Simulation summary

melt-quenched amorphous InGaZnO4 (quench rate 3 K/ps), O atom (neighbours Ga at 1.87 Å (which has 3 O), Ga at 1.94 Å (3 O), Zn at 2.21 Å (4 O), In at 2.34 Å (5 O); 2.79 Å from the defect) at an O vacancy holding one H (charge 0; as H on metal; the missing O was bonded to 1 In and 2 Ga; nearest metals Ga at 1.8 Å, Ga at 2.2 Å, In at 2.4 Å, In at 3.2 Å and In at 3.7 Å)
functional: LAK on r²SCAN geometries
remark: a learned potential made the glass; it may ionize in a larger cell; this form is never the stable one in HSE06
s-projected atomic spin population (PAW sphere): 0.007 electrons
p-projected spin density integrated over the atomic PAW sphere: 0.043 electrons